First-principles data

r2SCAN predicts that BiCaBa2O6 (Fm-3m) has a R(450 nm) of 10 %, a R(550 nm) of 8 %, a R(633 nm) of 6 % and a R(650 nm) of 6 %.

r2SCAN predicts that LaMgNiIn3 (Pmma) has a R(450 nm) of 56 %, a R(550 nm) of 60 %, a R(633 nm) of 65 % and a R(650 nm) of 65 %.

r2SCAN gives GaFeIr2 (Fm-3m) a R(450 nm) of 55 %, a R(550 nm) of 55 %, a R(633 nm) of 52 % and a R(650 nm) of 52 %.

r2SCAN gives SrAg6Zn6 (Immm) a R(450 nm) of 71 %, a R(550 nm) of 77 %, a R(633 nm) of 80 % and a R(650 nm) of 80 %.